First-principles data

We ran HSE06//r2SCAN+rVV10 on the removal of one surface atom as GeH3(g) on H-terminated Ge(111) (one H per top Ge atom) with 9.6 H per nm² additionally adsorbed (1.25 nm² cell) (remark: not checked against measurements; a rebuilt layer, which a real surface needn't reach; an upper bound) and found that its lowest removal energy found among the sites, with any ligands supplied by the surface is 3.15 eV.